MnCo (P$\bar{6}$m2, no. 187), uniaxially strained by +3% along [0001]; r²SCAN; average strain perpendicular to the loading direction -0.607 %
Zn$_{3}$S$_{2}$Se (P3m1, no. 156), +4.5% biaxial strain parallel to (0001), zero out-of-plane strain; GLLB-SC; hole effective mass (harmonic mean over directions) 0.436 mₑ